Computed values

| Crystal | Symmetry | System | Method | Remark | Substitution energy E_sub [eV] |
|---|---|---|---|---|---|
| trigonal Ga4 S1 Se1 Te2 | P3m1 | Si on the Ga site (Si_Ga) (site 1 of 4), substitution level 1/16 | DFT (LDA) | doubtful: it includes the strain energy of another functional's geometry | 1.17 |